DFT results

According to AM05, CoNiSi4 (R-3m) has a near-Fermi-level density of states (DOS, window half-width ≈ 0.4 eV) of 0.184 states/eV per atom.
At the PBEsol level, a V_Ni^× center in NiTe2 (Pa-3) (24-atom cell, Te-rich) (remark: doubtful) shows an E_form of 0.2 eV.
According to PBE, the (110) facet of cristobalite-like GeSe2 (I-42d) (10.2 Å film) has a calculated band gap of 1.4 eV. Measurements on bulk GeSe2 (amorphous) find an optical gap of 2.2 eV (optical absorption).
At the PBE+D3(BJ) level, a sheet of MgZnCl4 (C2/m) (1 layer) shows an EA of 3.3 eV.
According to rev-vdW-DF2, the (001) facet of rock-salt BaO (16.8 Å film) has an ionization potential of 3.4 eV. In experiments on BaO (Fm-3m), the ionisation energy is 5 eV (photoemission threshold).
At the PBEsol level, the (11-20) facet of CdAs2O6 (P-31m) (4.9 Å film) shows an EA of 5.4 eV.
At the rev-vdW-DF2 level, a 2D form of GeSb2STe3 (R3m) (1 layer) shows an enthalpy of formation of -0.1 eV atom⁻¹.
According to PBE+D3(BJ), ordered InSe0.5S0.5 (P3m1) has an average volume per atom of 28 Å³ per atom.